Calculations on α-Al$_{2}$O$_{3}$ with a hydroxylated (0001) facet carrying terminal OH at 5.1 nm⁻² and bridged OH at 5.1 nm⁻² with r2SCAN ΔSCF on r2SCAN+rVV10 geometries (remark: its calibration, in a metal, may not carry over) yield a core-level Al 2p3/2 binding energy (interior line, about 6 Å deep, from the vacuum level, calibrated to one measured line) of 79.81 eV.